ErPt2Si (Pnma) / r2SCAN / plasma frequency 2.91 eV / rms Fermi velocity 3.97 ×10⁵ m/s / resistivity times mean free path 24.3 ×10⁻¹⁶ Ω m² / lowest plasma frequency 2.34 eV / highest plasma frequency 3.17 eV / resistivity times mean free path along best axis 20.0 ×10⁻¹⁶ Ω m²
Cs4Ru2OCl10 (Pbca) / r2SCAN+rVV10 / energy above hull 28 meV/atom / cohesive energy 3.55 eV/atom / density 3.71 g/cm³